the reaction SiH3CH3* → CH3* + SiH3* on Si-terminated HfSi(210) (axes b < c < a) / optB88-vdW//rev-vdW-DF2 (remark: the same calculation in rev-vdW-DF2 missed its lab check) / activation barrier from the adsorbed reactant 1.18 eV / energy of the transition state relative to the gas-phase reactant -0.02 eV